Simulation summary

Crystal	System	Functional	Remark	Result
amorphous In-Zn oxide (In:Zn = 1:2)	O atom (bonded to 2 In and 2 Zn; 3.29 Å from the defect) at an O vacancy holding one H (charge +1; as H on metal; the missing O was bonded to 2 In and 2 Zn; nearest metals Zn at 1.9 Å, In at 2.1 Å, In at 2.2 Å, Zn at 2.7 Å and Zn at 3.4 Å)	HSE06 on r2SCAN geometries	such values missed their lab check; a learned potential made the glass; includes a lasting rearrangement of the glass	¹⁷O quadrupolar coupling constant C_Q 2.36 MHz
reduced-density amorphous InGaZnO4 (ρ = 4.75 g cm⁻³)	O atom (bonded to 2 In, 1 Ga and 1 Zn; to 1 In, 1 Ga and 1 Zn without the defect; 3.09 Å from the defect) at an O vacancy (charge 0; the missing O was bonded to 2 In and 1 Ga; nearest metals Ga at 1.4 Å, In at 2.0 Å, In at 2.0 Å, Ga at 3.1 Å and Zn at 3.1 Å)	LAK on r2SCAN geometries	such values missed their lab check; a learned potential made the glass	¹⁷O quadrupolar coupling constant C_Q -2.93 MHz
amorphous Ga-Zn oxide (Ga:Zn = 1:2)	O atom (bonded to 1 Ga and 2 Zn; 3.88 Å from the defect) at an O vacancy holding one H (charge -1; as H on metal; the missing O was bonded to 1 Ga and 3 Zn; nearest metals Zn at 1.3 Å, Ga at 1.7 Å, Zn at 2.0 Å, Zn at 2.1 Å and Zn at 3.2 Å)	LAK on r2SCAN geometries	such values missed their lab check; a learned potential made the glass; it may ionize in a larger cell; metals trap two of the electrons, and in HSE06 such forms are almost never as stable as charge +1	¹⁷O quadrupolar coupling constant C_Q 4.54 MHz
amorphous In-Ga-Zn-O (In:Ga:Zn = 1:2:1)	O atom (bonded to 3 In and 1 Ga; 3.82 Å from the defect) at an O vacancy with one H 3.9 Å away (charge -1; as H on metal; the missing O was bonded to 2 Ga and 1 Zn; the metals nearest to the vacant site are Ga at 1.3 Å, Ga at 2.1 Å, In at 2.1 Å, Ga at 3.3 Å and Ga at 3.4 Å)	r2SCAN	such values missed their lab check; a learned potential made the glass; metals trap two of the electrons, and in HSE06 such forms are almost never as stable as charge +1	¹⁷O quadrupolar coupling constant C_Q 1.61 MHz; η (EFG) 0.64
amorphous In-Ga-Zn-O (In:Ga:Zn = 3:1:1)	O atom (bonded to 3 In and 1 Zn; 3.51 Å from the defect) at interstitial H (charge -1; as a hydroxyl; nearest metals Ga at 2.4 Å, In at 2.5 Å, In at 2.6 Å, Ga at 2.9 Å and In at 3.1 Å)	LAK on r2SCAN geometries	such values missed their lab check; a learned potential made the glass; it may ionize in a larger cell; metals trap two of the electrons, and in HSE06 such forms are almost never as stable as charge +1; includes a lasting rearrangement of the glass	¹⁷O quadrupolar coupling constant C_Q 2.74 MHz
amorphous ternary oxide containing indium and zinc in a mole ratio of 1 to 3	O atom (bonded to 4 Zn; 3.70 Å from the defect) at interstitial H (charge -1; as a hydroxyl; nearest metals In at 2.4 Å, In at 2.5 Å, Zn at 2.6 Å, Zn at 2.8 Å and In at 3.0 Å)	LAK on r2SCAN geometries	such values missed their lab check; a learned potential made the glass; it may ionize in a larger cell; metals trap two of the electrons, and in HSE06 such forms are almost never as stable as charge +1	¹⁷O quadrupolar coupling constant C_Q 2.95 MHz
amorphous In-Ga-Zn-O (In:Ga:Zn = 2:3:1)	O atom (bonded to 1 In, 1 Ga and 1 Zn; to 1 In, 2 Ga and 1 Zn without the defect; 3.03 Å from the defect) at an O vacancy (charge +2; the missing O was bonded to 1 In, 2 Ga and 1 Zn; nearest metals In at 2.0 Å, Ga at 2.0 Å, Zn at 2.2 Å, Ga at 2.4 Å and Ga at 3.4 Å)	HSE06 on r2SCAN geometries	such values missed their lab check; a learned potential made the glass; includes a lasting rearrangement of the glass	¹⁷O quadrupolar coupling constant C_Q 4.01 MHz
amorphous Ga-Zn oxide (Ga:Zn = 5:1)	O atom (bonded to 1 Ga and 3 Zn; 3.08 Å from the defect) at interstitial H (charge -1; as a hydroxyl; nearest metals Ga at 2.5 Å, Ga at 2.5 Å, Ga at 2.5 Å, Zn at 2.6 Å and Ga at 3.2 Å)	HSE06 on r2SCAN geometries	such values missed their lab check; a learned potential made the glass; metals trap two of the electrons	¹⁷O quadrupolar coupling constant C_Q -2.49 MHz
amorphous In-Ga-Zn-O (In:Ga:Zn = 1:1:4)	O atom (bonded to 1 In and 2 Zn; 3.53 Å from the defect) at an O vacancy (charge +2; the missing O was bonded to 1 In and 2 Zn; nearest metals Zn at 1.9 Å, Zn at 2.2 Å, Zn at 2.6 Å, In at 3.0 Å and In at 3.4 Å)	HSE06 on r2SCAN geometries	such values missed their lab check; a learned potential made the glass	¹⁷O quadrupolar coupling constant C_Q 5.07 MHz
amorphous ternary oxide containing indium and gallium in a mole ratio of 1 to 5	O atom (bonded to 3 Ga at 1.83 to 1.95 Å) (the 2nd highest in coupling of 3 such), no defects, quench #7	LAK on r2SCAN geometries	such values missed their lab check; a learned potential made the glass	¹⁷O quadrupolar coupling constant C_Q 5.26 MHz
amorphous In2O3	O atom (bonded to 3 In; to 4 In without the defect; 3.16 Å from the defect) at interstitial H (charge +1; as a hydroxyl; nearest metals In at 2.6 Å, In at 2.7 Å, In at 2.7 Å, In at 2.9 Å and In at 2.9 Å)	r2SCAN	such values missed their lab check; a learned potential made the glass	¹⁷O quadrupolar coupling constant C_Q 5.31 MHz; η (EFG) 0.24
amorphous In-Zn oxide (In:Zn = 2:1)	O atom (bonded to 2 In and 2 Zn; 3.86 Å from the defect) at interstitial H (charge -1; as a hydroxyl; nearest metals In at 2.5 Å, Zn at 2.5 Å, In at 2.6 Å, In at 2.7 Å and In at 3.0 Å)	LAK on r2SCAN geometries	such values missed their lab check; a learned potential made the glass; it may ionize in a larger cell; metals trap two of the electrons, and in HSE06 such forms are almost never as stable as charge +1	¹⁷O quadrupolar coupling constant C_Q -2.81 MHz